Computed values

| formula | symmetry | case | theory | remark | maximum atom-resolved spin moment [μB] |
|---|---|---|---|---|---|
| Bi6Sb6O6AsS11 | Cmm2 | - | r²SCAN+D4 | doubtful | 0.048 |
| Rb2CoNi2S4 | Fmmm | - | r²SCAN+rVV10 | - | 1.070 |
| MnSb$_{2}$S$_{4}$ | P$\bar{1}$ | - | rVV10 | not the ground state | 4.289 |
| GaAlS2Se | Cm | neutral Al vacancy, 30-atom cell | r²SCAN+D3(BJ)-ATM | - | 0.142 |